Calculated properties

formula; space group; system; theory; remark; result; experimental value
In8Al(100) surface; I4/mmm; 10.1 Å thick layer; r2SCAN; -; "⟨dNN⟩ 3.055 Å; z_max − z_min of the slab's atomic positions 8.270 Å; shortest nearest-neighbor distance 2.991 Å"; -
Ti4RhPd; P4/mmm; point defect V_Ti× (next to 1 Pd, 4 Rh and 9 Ti), 54 atoms/cell; r2SCAN; -; DOS near EF (about ±0.4 eV) 0.762 states/eV per atom; -
In2Sb2Se3Te3; C2/m; -; rVV10; without LO-TO splitting; highest Γ-point phonon frequency 174 cm⁻¹; -
CaFe2Si2(101) surface; I4/mmm; 3.6 Å thick layer; PBEsol+DMFT; -; "largest long-lived d-shell local moment in the paramagnetic state 1.537 μ_B; maximum equal-time d-shell moment 2.176 μ_B; quasiparticle mass enhancement 1/Z 3.326"; -
Pd2Ge3; Pnma; point defect Co_Pd (6-fold site), doped with 6.25% cobalt; r2SCAN+rVV10; -; DOS near EF (about ±0.4 eV) 0.259 states/eV per atom; -
chalcopyrite In0.5Ga0.5Sb(110) surface; -; 8.9 Å thick layer; HSE03; -; calculated bandgap 1.06 eV; bulk In0.5Ga0.5Sb (alloy, F-43m): band gap 0.34 eV
HfZrS2Se2; P21/m; sheet, 2 layers; HSE06+D3; -; cleavage energy Ecl 0.25 J/m^2; -
Zr2MoRh; P4/mmm; point defect V_Mo×, 32-atom supercell, elemental reference states; r2SCAN+D3(BJ)-ATM+SOC; doubtful: it includes the strain energy of another functional's geometry; formation energy E_f 1.89 eV; -
Zr3Nb5C4N4; P1; neutral Zr vacancy (next to 4 C and 2 N), 32-atom cell, from the pure elements; PET-OMAD-S (machine-learned potential); -; formation energy E_f 5.96 eV; -
FeIr3Ag2Rh10; Pmm2; close dopant pair; HSE06; doubtful: it includes the strain energy of another functional's geometry; pair association energy (negative favors association) -0.145 eV; -
CsRbO(11-20) surface; R3m; 6.2 Å thick layer; HSE06; -; ionization potential (IP) 2.85 eV; -
Rh4NiZn; C2/m; -; LDA; doubtful: it includes the strain energy of another functional's geometry; formation energy from the elements -0.03 eV atom⁻¹; -
CdVO3; Pnma; -; r2SCAN+D3(BJ); -; calculated gap between the highest occupied and lowest unoccupied levels 0.999 eV; -
Sr2Ir2Sn(010) surface; C2/c; 9.1 Å thick layer; r2SCAN+SOC; -; DOS near EF (about ±0.2 eV) 0.540 states/eV per atom; -
Ti4Pt3; R-3; Mo substituting for Ti (site 2 of 3), 1 in 16; r2SCAN; -; "lattice parameter along the a axis 12.01 Å; unit-cell parameter c 5.319 Å; average nearest-neighbor distance at the 14-coordinate dopant site 2.888 Å; relative change in volume per atom -0.203 %"; -
BaCu3O4; Cmmm; point defect W_Cu (site 1 of 2), on 1 of 12 sublattice sites; PBEsol; doubtful: the moment doesn't fit the electron count, so bands are partly filled on this k-mesh; "DOS near EF (about ±0.4 eV) 0.318 states/eV per atom; spin polarization ratio near the Fermi energy -20.61 %; net spin magnetisation per cell 2.831 μ_B; maximum atom-resolved spin moment 0.378 μ_B"; -
Pb3Sn2S3Se2; Cm; point defect S_Se× (next to 3 Pb and 3 Sn), 30-atom supercell, elemental reference states; WC; doubtful: it includes the strain energy of another functional's geometry; formation energy E_f 0.05 eV; -
AgBrCl; Cm; -; HSE06+D3(BJ); doubtful: it includes the strain energy of another functional's geometry; formation energy from the elements -0.34 eV atom⁻¹; -
CaPtPdIn(110) surface; F-43m; 7.1 Å thick layer; r2SCAN; -; "⟨dNN⟩ 2.789 Å; z_max − z_min of the slab's atomic positions 5.289 Å; shortest nearest-neighbor distance 2.665 Å"; -
Hf3Pt4Si4; C2/m; point defect Ge_Si (next to 3 Hf and 6 Pt), on 1 of 12 sublattice sites; PBEsol; -; DOS near EF (about ±0.4 eV) 0.320 states/eV per atom; -
TiSiO4; P6_3mc; -; r2SCAN; -; calculated bandgap 4.55 eV; -
La6P3As2Bi; C2/m; point defect Bi_i×, 36-atom supercell, elemental reference states; PBEsol; -; formation energy E_f 2.42 eV; -
VNICl3; P-1; 2D sheet, 2 layers thick; r2SCAN+rVV10; -; calculated direct band gap 1.367 eV; -
Sc3Rh4Cu(10-10) surface; R-3m; 5.1 Å thick layer; PBEsol; -; DOS near EF (about ±0.2 eV) 0.518 states/eV per atom; -